{"compound": "Ga2In", "space_group": "Imma", "method": "r2SCAN meta-GGA", "absorption cross section per unit volume of a small sphere in water from 400 to 700 nm [μm²/μm³]": 4.3, "absorption cross section per unit volume of a small sphere in water from 700 to 1350 nm [μm²/μm³]": 1.3}
{"compound": "BaNbS4", "space_group": "C2/c", "method": "r2SCAN+rVV10", "absorption cross section per unit volume of a small sphere in water from 400 to 700 nm [μm²/μm³]": 7.6, "absorption cross section per unit volume of a small sphere in water from 700 to 1350 nm [μm²/μm³]": 2.7}
{"compound": "Hf2Ru3Sn", "space_group": "P4/mmm", "method": "r2SCAN meta-GGA", "absorption cross section per unit volume of a small sphere in water from 400 to 700 nm [μm²/μm³]": 8.4, "absorption cross section per unit volume of a small sphere in water from 700 to 1350 nm [μm²/μm³]": 3.5}
{"compound": "Ge2LiPtY", "space_group": "I-4m2", "method": "r2SCAN meta-GGA", "absorption cross section per unit volume of a small sphere in water from 400 to 700 nm [μm²/μm³]": 18, "absorption cross section per unit volume of a small sphere in water from 700 to 1350 nm [μm²/μm³]": 7.1}
{"compound": "Pd9SbZn2", "space_group": "P4/mmm", "method": "r2SCAN meta-GGA", "absorption cross section per unit volume of a small sphere in water from 400 to 700 nm [μm²/μm³]": 14, "absorption cross section per unit volume of a small sphere in water from 700 to 1350 nm [μm²/μm³]": 3.9}
{"compound": "Au7CaPd5", "space_group": "Imm2", "method": "r2SCAN meta-GGA", "absorption cross section per unit volume of a small sphere in water from 400 to 700 nm [μm²/μm³]": 21, "absorption cross section per unit volume of a small sphere in water from 700 to 1350 nm [μm²/μm³]": 5.9}
{"compound": "Sr2PdP2", "space_group": "C2/m", "method": "r2SCAN meta-GGA", "absorption cross section per unit volume of a small sphere in water from 400 to 700 nm [μm²/μm³]": 14, "absorption cross section per unit volume of a small sphere in water from 700 to 1350 nm [μm²/μm³]": 9.0}
{"compound": "Au6CaSi2", "space_group": "P4/mmm", "method": "r2SCAN meta-GGA", "absorption cross section per unit volume of a small sphere in water from 400 to 700 nm [μm²/μm³]": 19, "absorption cross section per unit volume of a small sphere in water from 700 to 1350 nm [μm²/μm³]": 4.9}
{"compound": "AsBiKRbZn2", "space_group": "P3m1", "method": "r2SCAN+rVV10", "absorption cross section per unit volume of a small sphere in water from 400 to 700 nm [μm²/μm³]": 7.3, "absorption cross section per unit volume of a small sphere in water from 700 to 1350 nm [μm²/μm³]": 2.2}
{"compound": "Ge2NiRhSr", "space_group": "P4/nmm", "method": "r2SCAN meta-GGA", "absorption cross section per unit volume of a small sphere in water from 400 to 700 nm [μm²/μm³]": 24, "absorption cross section per unit volume of a small sphere in water from 700 to 1350 nm [μm²/μm³]": 5.3}
{"compound": "Pd2RuSc3", "space_group": "P4/mmm", "method": "r2SCAN meta-GGA", "absorption cross section per unit volume of a small sphere in water from 400 to 700 nm [μm²/μm³]": 22, "absorption cross section per unit volume of a small sphere in water from 700 to 1350 nm [μm²/μm³]": 6.2}
{"compound": "Ce6P17Pd6", "space_group": "I-43m", "method": "r2SCAN meta-GGA", "absorption cross section per unit volume of a small sphere in water from 400 to 700 nm [μm²/μm³]": 9.4, "absorption cross section per unit volume of a small sphere in water from 700 to 1350 nm [μm²/μm³]": 2.9}
{"compound": "MgZr2Ir5B2", "space_group": "P4/mbm", "method": "r2SCAN meta-GGA", "absorption cross section per unit volume of a small sphere in water from 400 to 700 nm [μm²/μm³]": 10, "absorption cross section per unit volume of a small sphere in water from 700 to 1350 nm [μm²/μm³]": 3.9}
{"compound": "Ni3SiZn2", "space_group": "Cmmm", "method": "r2SCAN meta-GGA", "absorption cross section per unit volume of a small sphere in water from 400 to 700 nm [μm²/μm³]": 25, "absorption cross section per unit volume of a small sphere in water from 700 to 1350 nm [μm²/μm³]": 6.9}
{"compound": "Mo2RhTi2", "space_group": "I4/mmm", "method": "r2SCAN meta-GGA", "absorption cross section per unit volume of a small sphere in water from 400 to 700 nm [μm²/μm³]": 9.3, "absorption cross section per unit volume of a small sphere in water from 700 to 1350 nm [μm²/μm³]": 3.2}
{"compound": "Pd3Cu3Al2", "space_group": "Pmmm", "method": "r2SCAN meta-GGA", "absorption cross section per unit volume of a small sphere in water from 400 to 700 nm [μm²/μm³]": 21, "absorption cross section per unit volume of a small sphere in water from 700 to 1350 nm [μm²/μm³]": 4.5}